We ran r2SCAN on In2BPAs2 [Imm2, #44] and found that its cell length a is 3.850 Å, its cell length b is 3.899 Å, its lattice parameter c is 17.66 Å, its crystallographic density Dx is 5.278 g/cc, its average distance from each atom to its closest neighbor is 2.376 Å and its separation of the closest pair of atoms is 2.181 Å.

We ran PBEsol on the (010) surface of BeCdHgTe3 [Cm] (4.3 Å film) and found that its E_surf is 0.2 J/m².

When the (100) surface of AgCuAl [I4mm] (6.3 Å film) is calculated with PBEsol, the electron work function is 4.1 eV.

When the (001) surface of NbFeGe [Pnma, #62] (10.5 Å film) is calculated with r2SCAN, the E_surf is 1.6 J/m².

We ran PBEsol on the (11-20) surface of NbV2C2 [R-3m] (10.5 Å film) and found that its DOS within ~0.2 eV of EF is 0.617 states/eV per atom.

We ran HSE06 on GeSi12C3 [P1] and found that its DOS within ~0.4 eV of EF is 0.068 states/eV per atom.

When a neutral Ge vacancy in V6GeSb [Pm-3] (32-atom cell) is calculated with PBEsol, the DOS within ~0.4 eV of EF is 1.228 states/eV per atom.

When BaPtGa3 [I4mm] is calculated with HSE06 (remark: doubtful: it includes the strain energy of another functional's geometry), the ΔEf is -0.7 eV per atom.

When Al3GaSb2As2 [Cmm2] is calculated with PBEsol, the hole effective mass (harmonic mean over directions) is 0.142 m0, the Voigt–Reuss–Hill shear modulus is 33.81 GPa, the VRH Young's modulus is 85.63 GPa, the highest phonon frequency at q = 0 for the cell used in the calculation is 353.0 cm-1, the alloy formation enthalpy from the P-43m parent compounds Al3GaSb4 and Al3GaAs4 is 32.60 meV/atom and the Poisson's ratio (Hill) is 0.266.

When Al incorporated on the Mo sublattice (Al_{Mo}) (next to 5 Se and 1 Te) in NbMo3Se7Te [P1, #1] (1 in 6) is calculated with rev-vdW-DF2, the DOS within ~0.4 eV of EF is 0.524 states/eV per atom.

We ran optPBE-vdW on La3RhAg2In3 [P-62m] and found that its computed Eg is 0.0 eV.

When the (100) surface of Ru2GeSi [P21, #4] (9.5 Å film) is calculated with r2SCAN, the average distance from each atom to its closest neighbor is 2.434 Å, the film thickness t from the outermost nuclear positions is 8.094 Å and the separation of the closest pair of atoms is 2.381 Å.

We ran HSE06 on Ta incorporated on the Al sublattice (Ta_{Al}) in AgAlTe2 [I-42d, #122] (1 in 8) and found that its computed largest gap near EF is 1.153 eV, its computed gap between the highest occupied and lowest unoccupied levels is 1.153 eV, its net magnetic moment of the simulation cell (spin only) is 2 μB and its highest spin magnetic moment among all atomic sites is 1.335 μB. In the lab, undoped AgAlTe2 (chalcopyrite, I-42d) shows a band gap of 2.27 eV (direct).

We ran TM on I incorporated on the Te sublattice (I_{Te}) (3-fold site) in SnSb2Te4 [R-3m, #166] (1 in 16) (remark: doubtful: it includes the strain energy of another functional's geometry) and found that its substitution energy is 0.2 eV.

When CaPb4Te2Se3 [Cm, #8] is calculated with SG4 (remark: doubtful: it includes the strain energy of another functional's geometry), the ΔEf is -0.7 eV per atom.

When Mn5Co3 [Cmmm, #65] is calculated with PBEsol (remark: doubtful), the cell length a is 6.876 Å, the cell length b is 6.932 Å and the lattice parameter c is 3.447 Å.

We ran HSE06 on Lu4SO7 [Cm, #8] and found that its ΔEf is -2.7 eV per atom.

We ran PBEsol on Mn3Fe8Si5 [Pm-3m] and found that its compression modulus is 264 GPa.

When HfZr5Al6 [Ima2, #46] (far pair) is calculated with HISS (remark: doubtful: it includes the strain energy of another functional's geometry), the binding energy Eb of the defect pair (negative for attraction) is 0.004 eV.

We ran PBEsol on Mo3PdSe8 [R-3, #148] and found that its magnetization M is 0.3 Bohr magnetons per atom.

When the (10-10) surface of Sc3Ga [P63/mmc, #194] (10.7 Å film) is calculated with HSE06 (remark: doubtful: it includes the strain energy of another functional's geometry), the E_surf is 1.4 J/m².

We ran PBEsol on Ni3AuZn2 [P4/mmm, #123] and found that its ΔEf is -0.2 eV per atom.

When a (100) thin film of Mn2Ga5 (about 9 Å thick, with Sn for the outermost Ga) is calculated with r2SCAN, the magnetization M is 0.9 Bohr magnetons per atom.

We ran r2SCAN+rVV10 on a neutral vacant P site (Vac_{P}) (site 2 of 5) in SbP5 [Cm, #8] (60-atom cell, Sb-rich) (remark: doubtful: it includes the strain energy of another functional's geometry) and found that its E_form is 1.3 eV.